Relaxed structures from a DFT study of the reaction NH2* → NH* + H* (ligand's decomposition on a metal; following NH3 → NH2* + H) on bare Rh(111)

They can include metastable forms and reference structures, such as a clean host or a free molecule. Learned potentials proposed many of the starting structures, and made any amorphous part.

A slab (H2NRh64, net moment 1 μB), relaxed in r2SCAN+rVV10 with the first 32 atoms held:
67
Lattice="10.7142 0 0 -5.3571 9.2788 0 0 0 22.5" pbc="T T F"
Rh 0 1.546 6
Rh 2.679 1.546 6
Rh 5.357 1.546 6
Rh 8.036 1.546 6
Rh -1.339 3.866 6
Rh 1.339 3.866 6
Rh 4.018 3.866 6
Rh 6.696 3.866 6
Rh -2.679 6.186 6
Rh 0 6.186 6
Rh 2.679 6.186 6
Rh 5.357 6.186 6
Rh -4.018 8.506 6
Rh -1.339 8.506 6
Rh 1.339 8.506 6
Rh 4.018 8.506 6
Rh 1.339 0.773 8.187
Rh 4.018 0.773 8.187
Rh 6.696 0.773 8.187
Rh 9.375 0.773 8.187
Rh 0 3.093 8.187
Rh 2.679 3.093 8.187
Rh 5.357 3.093 8.187
Rh 8.036 3.093 8.187
Rh -1.339 5.413 8.187
Rh 1.339 5.413 8.187
Rh 4.018 5.413 8.187
Rh 6.696 5.413 8.187
Rh -2.679 7.732 8.187
Rh 0 7.732 8.187
Rh 2.679 7.732 8.187
Rh 5.357 7.732 8.187
Rh 0.004 0 10.342
Rh 2.68 0.005 10.343
Rh 5.356 0.006 10.343
Rh 8.032 0 10.342
Rh 4.018 2.315 10.338
Rh 9.375 2.313 10.348
Rh 0 4.628 10.336
Rh 2.677 4.637 10.334
Rh 5.359 4.637 10.335
Rh 8.035 4.628 10.336
Rh -4.017 6.961 10.34
Rh -1.339 6.96 10.333
Rh 1.338 6.961 10.34
Rh 4.018 6.962 10.339
Rh 1.356 2.309 10.37
Rh 6.68 2.309 10.37
Rh 0.013 1.542 12.504
Rh 8.023 1.542 12.504
Rh -1.339 3.862 12.5
Rh 1.334 3.875 12.497
Rh 4.018 3.928 12.473
Rh 6.703 3.875 12.497
Rh -2.679 6.174 12.496
Rh 0 6.174 12.495
Rh 2.674 6.195 12.498
Rh 5.362 6.195 12.498
Rh -1.339 8.448 12.464
Rh -4.024 8.496 12.502
Rh 1.346 8.497 12.502
Rh 4.018 8.51 12.5
Rh 2.694 1.56 12.601
Rh 5.341 1.561 12.602
N 4.017 1.501 14.175
H 4.017 0.668 14.757
H 4.017 2.319 14.776

A slab (H2NRh64, net moment 1 μB), relaxed in r2SCAN+rVV10 with the first 32 atoms held:
67
Lattice="10.7142 0 0 -5.3571 9.2788 0 0 0 22.5" pbc="T T F"
Rh 0 1.546 6
Rh 2.679 1.546 6
Rh 5.357 1.546 6
Rh 8.036 1.546 6
Rh -1.339 3.866 6
Rh 1.339 3.866 6
Rh 4.018 3.866 6
Rh 6.696 3.866 6
Rh -2.679 6.186 6
Rh 0 6.186 6
Rh 2.679 6.186 6
Rh 5.357 6.186 6
Rh -4.018 8.506 6
Rh -1.339 8.506 6
Rh 1.339 8.506 6
Rh 4.018 8.506 6
Rh 1.339 0.773 8.187
Rh 4.018 0.773 8.187
Rh 6.696 0.773 8.187
Rh 9.375 0.773 8.187
Rh 0 3.093 8.187
Rh 2.679 3.093 8.187
Rh 5.357 3.093 8.187
Rh 8.036 3.093 8.187
Rh -1.339 5.413 8.187
Rh 1.339 5.413 8.187
Rh 4.018 5.413 8.187
Rh 6.696 5.413 8.187
Rh -2.679 7.732 8.187
Rh 0 7.732 8.187
Rh 2.679 7.732 8.187
Rh 5.357 7.732 8.187
Rh 2.681 0 10.335
Rh 8.033 0.003 10.342
Rh 10.712 -0.001 10.339
Rh 1.34 2.322 10.334
Rh 4.021 2.322 10.338
Rh 6.691 2.318 10.343
Rh 9.373 2.32 10.34
Rh 0.01 4.644 10.336
Rh 5.353 4.636 10.343
Rh 8.035 4.639 10.333
Rh -1.33 6.965 10.336
Rh 1.345 6.963 10.348
Rh 4.02 6.956 10.342
Rh 6.695 6.957 10.34
Rh 5.358 0.019 10.37
Rh 2.696 4.631 10.37
Rh -0.011 1.546 12.498
Rh 2.625 1.515 12.473
Rh 8.046 1.545 12.501
Rh -1.329 3.871 12.496
Rh 1.329 3.867 12.497
Rh 6.746 3.895 12.463
Rh -2.669 6.192 12.496
Rh 0.004 6.188 12.499
Rh 2.689 6.177 12.504
Rh 5.362 6.196 12.502
Rh -4.023 8.496 12.498
Rh -1.344 8.496 12.497
Rh 1.336 8.519 12.504
Rh 4.014 8.503 12.5
Rh 5.337 1.553 12.602
Rh 4.014 3.846 12.601
N 4.727 2.729 14.174
H 4.018 2.32 14.777
H 5.448 3.146 14.757

A slab (H2NRh64, net moment 0.8 μB), relaxed in r2SCAN+rVV10 with the first 32 atoms held:
67
Lattice="10.7142 0 0 -5.3571 9.2788 0 0 0 22.5" pbc="T T F"
Rh 0 1.546 6
Rh 2.679 1.546 6
Rh 5.357 1.546 6
Rh 8.036 1.546 6
Rh -1.339 3.866 6
Rh 1.339 3.866 6
Rh 4.018 3.866 6
Rh 6.696 3.866 6
Rh -2.679 6.186 6
Rh 0 6.186 6
Rh 2.679 6.186 6
Rh 5.357 6.186 6
Rh -4.018 8.506 6
Rh -1.339 8.506 6
Rh 1.339 8.506 6
Rh 4.018 8.506 6
Rh 1.339 0.773 8.187
Rh 4.018 0.773 8.187
Rh 6.696 0.773 8.187
Rh 9.375 0.773 8.187
Rh 0 3.093 8.187
Rh 2.679 3.093 8.187
Rh 5.357 3.093 8.187
Rh 8.036 3.093 8.187
Rh -1.339 5.413 8.187
Rh 1.339 5.413 8.187
Rh 4.018 5.413 8.187
Rh 6.696 5.413 8.187
Rh -2.679 7.732 8.187
Rh 0 7.732 8.187
Rh 2.679 7.732 8.187
Rh 5.357 7.732 8.187
Rh 0.004 0.003 10.346
Rh 5.348 0.008 10.348
Rh 8.034 0.001 10.34
Rh -1.336 2.315 10.344
Rh 4.014 2.318 10.321
Rh 6.687 2.321 10.348
Rh 0.006 4.636 10.333
Rh 2.681 4.629 10.347
Rh 5.354 4.631 10.348
Rh 8.031 4.637 10.332
Rh -4.02 6.964 10.344
Rh -1.339 6.966 10.333
Rh 1.342 6.961 10.342
Rh 4.018 6.958 10.34
Rh 2.681 0.009 10.355
Rh 1.348 2.318 10.355
Rh 8.035 1.542 12.502
Rh -0.025 1.556 12.526
Rh -1.337 3.868 12.493
Rh 1.299 3.903 12.493
Rh 6.739 3.891 12.491
Rh -2.676 6.187 12.493
Rh 0.002 6.187 12.494
Rh 2.683 6.186 12.502
Rh 5.353 6.188 12.502
Rh -4.022 8.479 12.527
Rh -1.327 8.452 12.494
Rh 1.341 8.509 12.502
Rh 4.005 8.498 12.503
Rh 2.679 1.547 12.606
Rh 5.397 1.53 12.59
Rh 4.024 3.909 12.589
H 1.331 0.763 13.538
N 4.057 2.343 13.77
H 4.078 2.355 14.789

A slab (H2NRh64, net moment 1 μB), relaxed in r2SCAN+rVV10 with the first 32 atoms held:
67
Lattice="10.7142 0 0 -5.3571 9.2788 0 0 0 22.5" pbc="T T F"
Rh 0 1.546 6
Rh 2.679 1.546 6
Rh 5.357 1.546 6
Rh 8.036 1.546 6
Rh -1.339 3.866 6
Rh 1.339 3.866 6
Rh 4.018 3.866 6
Rh 6.696 3.866 6
Rh -2.679 6.186 6
Rh 0 6.186 6
Rh 2.679 6.186 6
Rh 5.357 6.186 6
Rh -4.018 8.506 6
Rh -1.339 8.506 6
Rh 1.339 8.506 6
Rh 4.018 8.506 6
Rh 1.339 0.773 8.187
Rh 4.018 0.773 8.187
Rh 6.696 0.773 8.187
Rh 9.375 0.773 8.187
Rh 0 3.093 8.187
Rh 2.679 3.093 8.187
Rh 5.357 3.093 8.187
Rh 8.036 3.093 8.187
Rh -1.339 5.413 8.187
Rh 1.339 5.413 8.187
Rh 4.018 5.413 8.187
Rh 6.696 5.413 8.187
Rh -2.679 7.732 8.187
Rh 0 7.732 8.187
Rh 2.679 7.732 8.187
Rh 5.357 7.732 8.187
Rh 0 0.002 10.336
Rh 2.681 0.005 10.339
Rh 5.355 0.007 10.348
Rh 8.032 0.003 10.338
Rh 1.345 2.323 10.346
Rh 4.021 2.319 10.341
Rh 6.692 2.321 10.335
Rh 9.372 2.32 10.34
Rh 0.001 4.641 10.338
Rh 5.354 4.634 10.342
Rh 8.029 4.635 10.347
Rh -1.339 6.957 10.34
Rh 1.338 6.956 10.34
Rh 4.017 6.953 10.34
Rh 6.695 6.956 10.339
Rh 2.686 4.632 10.359
Rh -0.013 1.545 12.499
Rh 2.629 1.497 12.525
Rh 8.079 1.52 12.499
Rh -1.351 3.865 12.493
Rh 1.312 3.884 12.518
Rh -2.686 6.179 12.495
Rh -0.004 6.192 12.499
Rh 2.684 6.192 12.498
Rh 5.354 6.243 12.501
Rh -4.015 8.502 12.496
Rh -1.336 8.515 12.494
Rh 1.334 8.513 12.495
Rh 4.01 8.503 12.496
Rh 5.371 1.512 12.597
Rh 4.022 3.887 12.635
Rh 6.726 3.887 12.593
H 2.619 3.094 13.51
N 5.409 3.075 13.789
H 5.406 3.056 14.807

A slab (H2NRh64, net moment 1 μB), relaxed in r2SCAN+rVV10 with the first 32 atoms held:
67
Lattice="10.7142 0 0 -5.3571 9.2788 0 0 0 22.5" pbc="T T F"
Rh 0 1.546 6
Rh 2.679 1.546 6
Rh 5.357 1.546 6
Rh 8.036 1.546 6
Rh -1.339 3.866 6
Rh 1.339 3.866 6
Rh 4.018 3.866 6
Rh 6.696 3.866 6
Rh -2.679 6.186 6
Rh 0 6.186 6
Rh 2.679 6.186 6
Rh 5.357 6.186 6
Rh -4.018 8.506 6
Rh -1.339 8.506 6
Rh 1.339 8.506 6
Rh 4.018 8.506 6
Rh 1.339 0.773 8.187
Rh 4.018 0.773 8.187
Rh 6.696 0.773 8.187
Rh 9.375 0.773 8.187
Rh 0 3.093 8.187
Rh 2.679 3.093 8.187
Rh 5.357 3.093 8.187
Rh 8.036 3.093 8.187
Rh -1.339 5.413 8.187
Rh 1.339 5.413 8.187
Rh 4.018 5.413 8.187
Rh 6.696 5.413 8.187
Rh -2.679 7.732 8.187
Rh 0 7.732 8.187
Rh 2.679 7.732 8.187
Rh 5.357 7.732 8.187
Rh 0 0 10.335
Rh 2.681 0.005 10.338
Rh 5.357 0.007 10.349
Rh 8.033 0.002 10.34
Rh 1.344 2.322 10.339
Rh 4.021 2.323 10.339
Rh 6.693 2.321 10.336
Rh 9.371 2.321 10.339
Rh 0.001 4.642 10.341
Rh 5.356 4.634 10.339
Rh 8.029 4.636 10.348
Rh -1.337 6.957 10.34
Rh 1.338 6.956 10.34
Rh 4.018 6.953 10.34
Rh 6.693 6.954 10.339
Rh 2.684 4.636 10.361
Rh 2.632 1.508 12.498
Rh 8.08 1.521 12.499
Rh -0.001 1.554 12.495
Rh -1.35 3.865 12.495
Rh 1.321 3.857 12.527
Rh -2.687 6.178 12.495
Rh -0.017 6.196 12.498
Rh 2.677 6.206 12.527
Rh 5.367 6.245 12.498
Rh -4.014 8.503 12.494
Rh -1.336 8.517 12.494
Rh 1.335 8.515 12.495
Rh 4.011 8.502 12.495
Rh 5.358 1.521 12.596
Rh 4.014 3.868 12.626
Rh 6.719 3.878 12.596
H 2.656 4.653 13.546
N 5.389 3.075 13.8
H 5.407 3.064 14.817

A slab (H2NRh64, net moment 1 μB), relaxed in r2SCAN+rVV10 with the first 32 atoms held:
67
Lattice="10.7142 0 0 -5.3571 9.2788 0 0 0 22.5" pbc="T T F"
Rh 0 1.546 6
Rh 2.679 1.546 6
Rh 5.357 1.546 6
Rh 8.036 1.546 6
Rh -1.339 3.866 6
Rh 1.339 3.866 6
Rh 4.018 3.866 6
Rh 6.696 3.866 6
Rh -2.679 6.186 6
Rh 0 6.186 6
Rh 2.679 6.186 6
Rh 5.357 6.186 6
Rh -4.018 8.506 6
Rh -1.339 8.506 6
Rh 1.339 8.506 6
Rh 4.018 8.506 6
Rh 1.339 0.773 8.187
Rh 4.018 0.773 8.187
Rh 6.696 0.773 8.187
Rh 9.375 0.773 8.187
Rh 0 3.093 8.187
Rh 2.679 3.093 8.187
Rh 5.357 3.093 8.187
Rh 8.036 3.093 8.187
Rh -1.339 5.413 8.187
Rh 1.339 5.413 8.187
Rh 4.018 5.413 8.187
Rh 6.696 5.413 8.187
Rh -2.679 7.732 8.187
Rh 0 7.732 8.187
Rh 2.679 7.732 8.187
Rh 5.357 7.732 8.187
Rh 0.003 0.003 10.339
Rh 2.68 0.007 10.348
Rh 5.354 0.005 10.339
Rh 8.035 0.002 10.336
Rh -1.337 2.321 10.34
Rh 1.343 2.321 10.335
Rh 4.014 2.319 10.341
Rh 6.69 2.323 10.346
Rh -2.68 4.641 10.338
Rh 0.006 4.636 10.348
Rh 2.682 4.635 10.341
Rh -4.016 6.956 10.341
Rh -1.34 6.957 10.339
Rh 1.341 6.956 10.339
Rh 4.018 6.954 10.34
Rh 5.35 4.632 10.359
Rh -0.043 1.52 12.5
Rh 5.406 1.497 12.526
Rh 8.048 1.545 12.499
Rh -1.328 3.865 12.494
Rh 6.724 3.884 12.518
Rh -2.675 6.192 12.499
Rh 0.007 6.18 12.495
Rh 2.681 6.243 12.501
Rh 5.352 6.193 12.499
Rh -4.014 8.512 12.495
Rh -1.342 8.515 12.494
Rh 1.336 8.502 12.495
Rh 4.025 8.503 12.496
Rh 2.664 1.513 12.597
Rh 1.31 3.886 12.592
Rh 4.012 3.887 12.634
H 5.419 3.096 13.51
N 2.627 3.076 13.79
H 2.629 3.055 14.808
